Crystal; Symmetry; Theory; Remark; Result; lab value
Pb3Sn3STe5; Pmmm; DFT (PBE); -; formation energy from the elements -0.34 eV per atom; -
FeF2; P42/mnm; DFT (PBEsol); -; "mass density 4.389 g/cm^3; mean nearest-neighbor separation 1.971 Å; unit cell dimension a 4.638 Å; length of lattice vector c 3.301 Å; mean distance between the iron site and the 6 closest atoms 2.061 Å"; density 4.28 g/cm³ (rutile), a = 4.7, c = 3.31 Å (rutile)
LuB6; Pm-3m; DFT (PBE); -; formation energy from the elements -0.29 eV per atom; -
HfZrO4; P-4m2; DFT (PBEsol); without LO-TO splitting; top zone-centre optical mode 656 cm-1; -